Calculated properties

- trigonal CaGaIO6 (P-31c, no. 163): r2SCAN computed minimum direct energy gap 3.59 eV, computed energy gap including spin-orbit interaction 3.51 eV
- tetragonal K2YbCdAs2 (P-4m2, no. 115): HSE06 computed minimum direct energy gap 1.08 eV, computed energy gap including spin-orbit interaction 0.61 eV, computed E_g^dir (with SOC) 0.67 eV
- triclinic CsFeSbF6 (P1, no. 1): HSE06 computed minimum direct energy gap 4.09 eV, computed energy gap including spin-orbit interaction 4.05 eV
- TlAgPuBr6 (P-31c): HSE06 computed minimum direct energy gap 1.06 eV
- Cs(NH3)NH2 (Pnma): r2SCAN computed minimum direct energy gap 3.15 eV
- orthorhombic RaAg4S3 (Cmcm, no. 63): r2SCAN computed minimum direct energy gap 0.53 eV, computed energy gap including spin-orbit interaction 0.52 eV
- Li3YBi2Se6 (C2/m): HSE06 computed minimum direct energy gap 2.52 eV, computed energy gap including spin-orbit interaction 1.59 eV, computed E_g^dir (with SOC) 1.99 eV
- trigonal VBrCl (P3m1, no. 156): r2SCAN+U+rVV10 computed minimum direct energy gap 3.15 eV